Calculated properties

orthorhombic Th3Te [Pbcm, #57] by DFT (PBEsol) => magnetic moment 0.00 μB per atom
rhombohedral CrAlNiGeO6 [R3, #146] by r²SCAN+U => magnetic moment 0.10 μB per atom
monoclinic Al3Pm8N6 [P2/m, #10] by r2SCAN meta-GGA (remark: 4f moments left out) => magnetic moment 0.00 μB per atom
orthorhombic IrSmSe3 [Pnma, #62] by r2SCAN meta-GGA (remark: 4f moments left out) => magnetic moment 0.00 μB per atom
hexagonal BeEu2Si3 [P6_3/mmc, #194] by r2SCAN meta-GGA => magnetic moment 0.00 μB per atom
monoclinic CeN2 [C2/c, #15] by r2SCAN meta-GGA => magnetic moment 0.00 μB per atom
GaAlTe2 [P63mc] by r²SCAN+rVV10 => magnetic moment 0.00 μB per atom
cubic SnMo26 [Im-3m, #229] by r2SCAN meta-GGA => magnetic moment 0.00 μB per atom
orthorhombic Ta3Ga3Pb2Ba4O18 [Imm2, #44] by r2SCAN meta-GGA => magnetic moment 0.00 μB per atom
K2Mo6N9 [P-62m] by r2SCAN meta-GGA => magnetic moment 0.00 μB per atom
MgRe2N4 [Pbcn] by r2SCAN meta-GGA => magnetic moment 0.00 μB per atom
tetragonal Y2CaSe4 [I-42d, #122] by r²SCAN+rVV10 => magnetic moment 0.00 μB per atom
Ni4B2P [Pnma] by DFT-LDA => magnetic moment 0.00 μB per atom
monoclinic In3Bi3O2F14 [Pc, #7] by r²SCAN+rVV10 => magnetic moment 0.00 μB per atom
monoclinic IrRhBi2SrBa3O10 [C2, #5] by r2SCAN meta-GGA => magnetic moment 0.00 μB per atom
orthorhombic Si4O7Te [Cmc2_1, #36] by r2SCAN meta-GGA => magnetic moment 0.00 μB per atom
tetragonal Nb6NaGe6Sb6 [P4/nmm, #129] by r²SCAN+rVV10 => magnetic moment 0.00 μB per atom
orthorhombic TiRb2O3 [Cmce, #64] by r2SCAN meta-GGA => magnetic moment 0.00 μB per atom
Ti6Pt7Ge7 [R3] by r2SCAN meta-GGA => magnetic moment 0.00 μB per atom
monoclinic Mg5O4Te [C2, #5] by HSEsol => magnetic moment 0.00 μB per atom
GeTa4Mo4Se15 [Cm] by r2SCAN meta-GGA => magnetic moment 0.00 μB per atom
tetragonal OsGa3Cu4Te8 [P-4, #81] by r2SCAN meta-GGA => magnetic moment 0.00 μB per atom
tetragonal WCo2MgSr6O14 [P4/n, #85] by r²SCAN+U (remark: the magnetic order is undecided) => magnetic moment 0.25 μB per atom
triclinic BiNaO3 [P-1, #2] by r²SCAN+rVV10 => magnetic moment 0.00 μB per atom